Simulation summary

Q: What does r2SCAN+rVV10 + harmonic transition-state theory on rescaled rev-vdW-DF2 geometries and vibrations give for diffusion of subsurface O toward the Al/Ir-terminated IrAl(110) surface (initial state: most stable site 2.15–4.3 Å deep, final state: most stable subsurface site down to 2.15 Å, moving atom: the most weakly adsorbed of 3 O per cell (5.9 nm⁻²), others remain adsorbed) (remark: not checked against measurements; a whole plane shifted sideways, so it may depend on the slab's size; the saddle leads to a state with another adatom moved)?
A: The common logarithm of the first-order rate constant (s⁻¹) at 200 °C is 6.1, the common logarithm of the first-order rate constant (s⁻¹) at 300 °C is 7.3 and the common logarithm of the first-order rate constant (s⁻¹) at 400 °C is 8.1.

Task: estimate the TASK result for Hf on Ga's site near the interface of amorphous Al2O3 on amorphous InGa3Zn2O8 (0.2 Å into the amorphous InGa3Zn2O8 from interface 1, at a site bonded to 4 O) (remark: one site in one model; shallow levels aren't counted).
Answer: q for E_VBM ≤ EF ≤ E_CBM in a-InGa3Zn2O8 1 e

Task: estimate the LAK on r2SCAN geometries result for an O atom (bonded to 1 In and 2 Ga at 1.80 to 2.09 Å) in amorphous In-Ga-Zn oxide (In:Ga:Zn = 2:1:3) (defect-free, quenched sample 6) (remark: such values missed their lab check; a learned potential made the glass).
Answer: C_Q (e²qQ/h) of ¹⁷O 4.70 MHz

Q: What does ωB97M-V//r2SCAN+rVV10 give for CO on α-cristobalite SiO2 (101) with 4.9 NH2 per square nanometre (adsorbed as the whole molecule, 0.61 per square nanometre) (remark: not checked against measurements; the surface is metastable, as it has a lower form; at best metastable, as a reacted form is lower in r2SCAN+rVV10)?
A: The adsorption energy (negative if bound) is -0.20 eV.

Q: What does DD-RSH-CAM give for a scandium dopant on a zinc site in cubic SZn (remark: a further charge may be stable; this method missed its lab check)?
A: The highest stable charge q is 1 e and the lowest stable net charge is 0.00 e.

Task: estimate the BEEF-vdW on rescaled rev-vdW-DF2 geometries result for diffusion of subsurface S toward the Si/Ti-terminated Ti5Si3(0001) surface (sulfur at 2.1 atoms per nm², moving from its lowest energy minimum at depths of 2.15 to 4.3 Å to its lowest at depths up to 2.15 Å) (remark: not checked against measurements).
Answer: ZPE-uncorrected overall barrier 3.69 eV

Q: What does DFT (r2SCAN) give for an O atom (bonded to 1 Ga and 3 Zn; 2.39 Å from the defect) at an O vacancy with one H 2.1 Å away (charge -1; as H on metal; the missing O was bonded to 1 Ga and 3 Zn; the metals nearest to the vacant site are Ga at 1.5 Å, Zn at 1.7 Å, Zn at 1.8 Å, Zn at 2.0 Å and Zn at 3.3 Å) in amorphous In-Ga-Zn oxide (In:Ga:Zn = 1:1:2) (remark: not checked against measurements; a learned potential made the glass; it may ionize in a larger cell; metals trap two of the electrons, and in HSE06 such forms are almost never as stable as charge +1; without the cell's charged background, about 0.2 eV higher per unit of positive charge; with the core hole its sign may differ)?
A: The initial-state O 1s core-level binding energy shift relative to the O average in the defect-free film is -0.01 eV and the initial-state ΔBE(O 1s) vs. the same atom without the defect is 0.18 eV.

Task: estimate the DFT (r2SCAN) result for interstitial cadmium in RuSi (space group Pm-3m) (remark: not checked against measurements; it pushes an atom of Si off its site).
Answer: heat of solution of Cd from bulk cadmium 8.13 eV

Task: estimate the r2SCAN+rVV10 result for the band of the symmetric P-H stretch of PH2 bonded to Si (one mode per cell) at the reacting site after the step PH3(g) → PH2* + H* (at the two atoms of one dimer (bare Si and bare Si)) on clean Si0.75Ge0.25(001)(2×1) (in-plane cell area of 2.4 nm²) (remark: the product may have lower forms).
Answer: mean bond distance of the stretching bonds 1.425 Å and longitudinal Cartesian force constant between the bonded atoms 19.4 eV/Å²

Task: estimate the LAK on r2SCAN geometries result for an O atom (bonded to 3 Ga at 1.86 to 1.96 Å) in a-In-Ga-O (cation ratio In:Ga = 1:2) (quenched structure 8, no defects) (remark: such values missed their lab check; a learned potential made the glass).
Answer: C_Q (e²qQ/h) of ¹⁷O 3.72 MHz

Task: estimate the transition-state theory on r2SCAN+rVV10 result for an isolated Nb adatom on W(100) (remark: this method missed its lab check on barriers; the slab's magnetism may be an artefact; the prefactor is assumed, and may be tenfold off).
Answer: per-path rate constant for adatom exchange with a surface atom at 25 °C 8.8e-26 s⁻¹, per-path rate constant for adatom exchange with a surface atom at 100 °C 3.2e-18 s⁻¹, per-path rate constant for adatom exchange with a surface atom at 250 °C 1.4e-09 s⁻¹ and per-path rate constant for adatom exchange with a surface atom at 400 °C 8.2e-05 s⁻¹

Q: What does r2SCAN on HSE06 geometries give for a hydrogen–chlorine defect pair (H_i–Cl_O) in baddeleyite (O2Zr) (charge -1, spin 1/2, on the O site with 3 Zr at a mean 2.09 Å, about C1 symmetry, nucleus: Zr with 7 O at 2.05 to 2.28 Å, 3.17 Å from the atom with the most spin) (remark: hardly checked against measurements for such a metal; the orbital term is left out, and may be large; the isotropic part lacks core polarization; in a test radical the isotropic part was over 25% off the all-electron value)?
A: The ⁹¹Zr dipolar hyperfine term T (A∥ = a_iso + 2T) is -4.35 MHz.